Within Boltzmann equation in PET-OMat, on a structure that the potential relaxed and DFT didn't, Rb6Cu3MnTa2Se4S8 (Fddd) (temperature: 300) (remark: without scattering by spins) is found to have a κph,b (300 K, MLIP + BTE) of 0.25 W/(m K) and a κL,c(300 K) from MLIP + phonon BTE of 0.22 W/(m K).
Within Boltzmann equation in PET-MAD, on a structure that the potential relaxed and DFT didn't, Y2Al2C3 (R-3m) (temperature: 300) (remark: without scattering by electrons) is found to have a κph,b (300 K, MLIP + BTE) of 22.56 W/(m K) and a κL,c(300 K) from MLIP + phonon BTE of 11.98 W/(m K).